First-principles data

Within r²SCAN, a (100)-oriented WTa surface (Cmmm, No. 65) (4.8 Å thin film) is found to have a work function of 3.64 eV.
a (11-20)-oriented ZrSiC2 surface (R3m, No. 160) (8.3 Å thin film) was studied in GGA-PBEsol, where its computed band gap equals 0.70 eV.
A neutral Co-on-Si antisite in orthorhombic Co2Si (24-atom supercell) was studied in GGA-PBE, where its mean outward shift of the defect site's first shell of neighbours equals 0.008 Å and its largest shift of a host atom equals 0.055 Å.
a (11-20)-oriented Al2CS surface (R3m, No. 160) (10.4 Å thin film) was studied in GGA-PBEsol (remark: doubtful: it includes the strain energy of another functional's geometry), where its surface energy equals 1.28 J/m².
Within GGA-PBEsol, AlScMgO4 (R3m, No. 160) is found to have a lattice constant a of 3.242 Å and a lattice constant c of 24.84 Å.
a (111)-oriented Au surface (Im-3m, No. 229) (13.1 Å thin film) was studied in PBE+D3 (remark: doubtful: it includes the strain energy of another functional's geometry), where its surface energy equals 1.63 J/m². Measurements on Au (Fm-3m) find a mean surface energy of 1.4 J/m² (solid-vapor).
Within GGA-PBE, a (110)-oriented InCdNiLi surface (F-43m, No. 216) (4.5 Å thin film) is found to have a mean distance to the nearest neighbour of 2.651 Å, a distance between the film's outermost nuclei of 2.752 Å and a shortest distance between two atoms of 2.579 Å.
A neutral Pt vacancy (next to 3 S and 3 Te) in Pt2SSe2Te (P3m1) (24-atom cell) was studied in optB88-vdW, where its density of states within about 0.4 eV of the Fermi level equals 0.443 states/eV per atom.
A neutral P vacancy in NaZnP (P4/nmm) (24-atom cell) was studied in HSEsol (remark: doubtful), where its net spin moment of the cell equals 0.000 μB and its largest spin moment on one atom equals 0.000 μB.
Within HSE03, the (10-10) surface of wurtzite HgTe (P63mc) (16.0 Å film) is found to have an ionization energy of 5.12 eV. In experiments on HgTe (F-43m), the ionisation energy is 5.5 eV (photoelectric threshold).
a (001)-oriented rutile SnO2 surface (P42/mnm, No. 136) (6.4 Å thin film) was studied in GGA-PBEsol, where its ionization energy equals 6.93 eV. In the lab, SnO2 (P42/mnm) shows an ionisation energy of 7.9 eV (valence band maximum relative to vacuum).
Al6NbTa (C2/m, No. 12) was studied in GGA-PBE, where its density of states within about 0.4 eV of the Fermi level equals 0.174 states/eV per atom.